Simulation summary

r²SCAN gives HfNbAlC in P-3m1 a share of the equilibrium shape on {0001} of 15.1 %.
HSE06 predicts that CuMo2O7 in P2/c has a volume of 15.9 Å³ per atom.